Mn2BaO4 [P21/m]
functional: r²SCAN+rVV10
computed band gap: 1.39 eV